## Mg3PAs (Cmme)
MACE-MPA-0 (machine-learned potential) results
B_0: 53 GPa

## In5Ga2P4As3 (No. 160)
PET-OMat-S (machine-learned potential) results
atomic volume: 26.2 A^3/atom

## AgSe (No. 15)
LDA results
enthalpy of formation: -0.02 eV atom⁻¹

## Ni3Cu (No. 65)
SevenNet-0 (machine-learned potential) results
structural energy difference relative to the R-3m form: 44.68 meV atom⁻¹

## orthorhombic Ca2Si (Pnma)
r2SCAN results
remark: without LO-TO splitting
ω_max(Γ): 269 cm⁻¹

## TaNbW2C4 (P2/m), -1% biaxial strain in the (100) plane
PBE results
atomic volume: 10.7 A^3/atom

## rutile (TiO2), -1.5% biaxial strain in the (001) plane
Buckingham (force field) results
remark: without LO-TO splitting
ω_max(Γ): 915 cm⁻¹
observed: unstrained TiO2 (rutile, P42/mnm): highest zone-centre phonon 826 cm⁻¹ (Raman-active B2g mode)

## Fe2NiCu (No. 8)
PBE results
average DOS within approximately ±0.2 eV of the Fermi level: 0.771 states/eV per atom
avg. Fermi velocity v_F: 3.217 10⁵ m/s
near-E_F spin polarization: -34.22 %
largest single-site spin moment (m_max): 2.403 μB